Computed values

Cd4ZnS3Se2 (space group R3m) by DFT-PBEsol => calculated smallest direct gap 0.688 eV
LiGaSeS (space group I2$_{1}$2$_{1}$2$_{1}$), +1.5% equibiaxial strain in (001) by QSGW => calculated smallest direct gap 4.689 eV